According to r2SCAN, the recoil ejection of H from the surface of Ge(100)(2×1) with every dimer capped by SH on one atom and H on the other, the SH groups all on the same side of the row (H recoil perpendicular to and away from the surface, site 0.89 Å below the outermost atom, 1 H–Ge surface bond, cell area 1.28 nm², 0 K) has a hydrogen–germanium bond length to the surface before the kick of 1.54 Å and an initial Bader charge of the H recoil atom of -0.25 e.